DFT results

## NaTl$_{3}$Ag$_{2}$Mg$_{2}$Hg$_{2}$S$_{10}$ [C222, no. 21]
r2SCAN results
formation energy per atom: -0.59 eV atom⁻¹

## (001) La$_{2}$RuRhGe$_{2}$ surface [P-4m2, no. 115]
PBEsol results
surface energy: 0.49 J/m2

## YTh$_{3}$C$_{4}$ [R-3m, no. 166]
r2SCAN results
shear elastic modulus: 58 GPa
elastic modulus (E): 152 GPa

## (111) hafnium dinitride surface [I4/mcm, no. 140]
r2SCAN results
E$_{vac}$ − E$_{F}$: 4.52 eV

## La$_{3}$MnGaSe$_{7}$ [P6$_{3}$, no. 173]
r²SCAN+rVV10 results
largest atomic magnetic moment: 4.32 Bohr magnetons
magnetisation μ$_{0M}$: 0.00 T
energy gain of the FM state over the most stable alternative spin configuration: -77 meV per magnetic atom

## TiW4C5 [Amm2], (051) surface
r2SCAN results
surface energy: 3.01 J/m2

## Pb$_{3}$MgS$_{4}$ [R-3m, no. 166]
r²SCAN+rVV10 results
density ρ: 6.69 g/cm³
energy relative to competing phases: 52 meV atom⁻¹
cohesive energy E$_{c}$: 3.80 eV atom⁻¹

## (001) NbPt$_{3}$ surface [I4/mmm, no. 139]
r2SCAN results
E$_{vac}$ − E$_{F}$: 4.63 eV

## Ca2WTeO8 [P2/c]
r2SCAN results
bulk elastic modulus: 85 GPa

## GaAl$_{4}$N$_{5}$ [P6$_{3}$mc, no. 186]
TASK results
calculated band gap: 4.83 eV

## Mg3BeAl4Si4C9 [Cmcm]
DD-r²SCANH results
DD-r2SCANH minimum direct gap minus fundamental gap: 0.50 eV

## HfZr$_{2}$N$_{4}$ [Cmcm, no. 63]
HSE06 results
formation energy per atom: -1.65 eV atom⁻¹